DFT results

## amorphous HfO2 surface bearing 6.7 OH groups per nm², reaction O-H* + Si3H8 → O-SiH(SiH3)2* + H2, lateral cell area 1.19 nm², under 10 Pa of gas
transition-state theory on ωB97M-V//r2SCAN+rVV10 results
remark: r2SCAN+rVV10 missed its lab check on sticking probabilities; one patch of a glass that a learned potential made
Arrhenius activation energy Ea with the adsorbed state as initial state, T = 250 °C: 1.04 eV
log10 of the rate constant from the adsorbed state in s⁻¹ at 250 °C: 1.0
common logarithm of the rate coefficient for the reverse process (per second) at 250 °C: -5.5
log10 of the reactive uptake coefficient at 250 °C: -8.6

## bare TaN(100), cubic phase, distorted, reaction Hf(OiPr)4 → C12H27HfO4* + H* (by C-H scission, on the surface's metal atoms; Hf(OiPr)4 = tetraisopropoxohafnium), 1.54 nm² supercell
optB88-vdW//r2SCAN+rVV10 results
remark: r2SCAN+rVV10 missed its lab check on barriers; a structure isn't fully relaxed; its electronic state is in doubt; the ideal slab's distortion is peculiar to this cell
energy barrier with respect to the adsorbed state: 1.22 eV
TS energy relative to separated reactants: -3.28 eV

## bare Cu(111) surface, reaction Ru(EtCp)(dmpd) → C14H19Ru* + H* (by C-H scission; Ru(EtCp)(dmpd) = (2,4-dimethylpentadienyl)(ethylcyclopentadienyl)ruthenium) at a full inhibitor layer of acetylacetone (enol) (bound by Hacac → C5H7O2* + ½ H2; 2.7 per nm²), 1.48 nm² supercell
r2SCAN+rVV10 results
remark: not checked against measurements; the inhibitors move aside, over an unknown barrier
reaction energy with the products still adsorbed, referenced to the separated reactants: 0.62 eV

## Mo(110) with a (2×1) overlayer of 0.5 ML O in threefold hollow sites, bis(ethylcyclopentadienyl)ruthenium adsorbed on a full inhibitor layer of butanethiol (bound by BuSH → C4H9S* + ½ H2; 5.0 per nm²), less one molecule per cell,, lateral cell area 1.82 nm², under 10 Pa of gas
transition-state theory on optB88-vdW//r2SCAN+rVV10 results
remark: not checked against measurements; a better pose may have been missed; the reference layer relaxed to a lower form; with estimated vibrations
log10 of the equilibrium fractional coverage of the molecular (non-dissociated) precursor state at 250 °C, ignoring its reactions: -7.0

## hydroxylated monoclinic ZrO2(-111) with 4.5 bridging OH nm⁻², H2 adsorbed on a full inhibitor layer of ethanol (bound by EtOH + OH* → C2H5O* + H2O; 4.5 per nm²), lateral cell area 1.33 nm², under 10 Pa of gas
transition-state theory on rev-vdW-DF2//r2SCAN+rVV10 results
remark: r2SCAN+rVV10 missed its lab check on layers' densities and losses
log10 of the equilibrium fractional coverage of the molecular (non-dissociated) precursor state at 250 °C, ignoring its reactions: -8.3

## bare W(110) surface, reaction C8H18O3P* → C8H18O2P* + O* at a full inhibitor layer of octylphosphonic acid (bound by OctPO3H2 → PC8H18O3* + ½ H2; 5.4 per nm²), 1.48 nm² supercell
r2SCAN+rVV10 results
remark: an unconfirmed saddle; the saddle covers only part of the step
QTAIM charge of the reacting W atom at the transition state: 0.40 e
QTAIM charge of the reacting P atom at the transition state: 2.63 e
QTAIM charge of the reacting O atom at the transition state: -1.39 e

## amorphous SiO2 surface bearing 4.1 OH groups per nm², reaction [C7H5O2]* + HfCl4 → Cl* + [C7H5O2]HfCl3 at a full inhibitor layer of benzoic acid (bound by PhCOOH + OH* → C7H5O2* + H2O; 3.4 per nm²), 1.45 nm² supercell
r2SCAN+rVV10 results
remark: an unconfirmed saddle; one patch of a glass that a learned potential made; the slab has a lower form
Hf–O distance of the forming or breaking bond in the activated complex: 3.65 angstrom
Cl–Si distance of the forming or breaking bond in the activated complex: 2.44 angstrom
Hf–Cl distance of the forming or breaking bond in the activated complex: 2.56 angstrom
O–Si distance of the forming or breaking bond in the activated complex: 1.87 angstrom

## OH-terminated disordered RuO2 layer on Ru(0001) at 3.8 OH/nm², modelling native ruthenium oxide, reaction Ru(EtCp)2 → C14H17Ru* + H* (by C-H scission; Ru(EtCp)2 = bis(ethylcyclopentadienyl)ruthenium) at a full inhibitor layer of acetylacetone (enol) (bound by Hacac + OH* → C5H7O2* + H2O; 2.5 per nm²), less one molecule per cell,, 1.57 nm² supercell
r2SCAN+rVV10 results
remark: not checked against measurements; one patch of a glass that a learned potential made
TS energy relative to separated reactants: 0.62 eV
energy barrier with respect to the adsorbed state: 1.91 eV
inhibitor-induced shift in transition-state energy (inhibited minus uninhibited surface, each at its best site): 1.04 eV
reaction energy with the products still adsorbed, referenced to the separated reactants: -0.57 eV